[DFT-r2SCAN] wurtzite AlN, Li on the Al site next to the H interstitial (Li_Al–Hᵢ), charge -1, C3v symmetry, local vibrational mode: the highest of 2, mainly a stretch of N-H: fractional contribution of the defect's hydrogen atom to the kinetic energy of the mode = 0.94, fraction of the mode's kinetic energy on one N atom 1.01 Å from the defect H atom = 0.06, angle between the c axis and the displacement of the defect H atom = 0 °
[DFT-r2SCAN] B4 ZnO, Li on the Zn site next to the Li interstitial (Li_Zn–Liᵢ), charge 0, Cs symmetry, local vibrational mode: the 4th highest of 8, in a phonon gap (remark: the structure may be metastable in r2SCAN): proportion of the vibrational mode's kinetic energy carried by the defect Li with the larger separation from its closest O = 0.27, fraction of the mode's kinetic energy on an O atom 1.95 Å from the defect's Li (larger fraction of 2 such atoms) = 0.22, mode kinetic energy fraction on O at 1.95 Å from the defect Li atom (lower value of 2 such neighbors) = 0.22, fraction of the mode's kinetic energy on a Zn atom 2.56 Å from the defect's Li atom (largest fraction among 4 such atoms) = 0.04, mode KE fraction on one Zn at 2.56 Å from defect Li (2nd highest of 4 values) = 0.04, fraction of the mode's kinetic energy on a Zn atom 2.56 Å from the defect's Li atom (3rd largest fraction among 4 such atoms) = 0.03